1. Sn3S2Te3Se, two-dimensional crystal: SCAN (remark: doubtful: it includes the strain energy of another functional's geometry) enthalpy of mixing from the two-dimensional end members Sn3S2Se4 and Sn3S2Te4 of the same structure type -14.93 meV/atom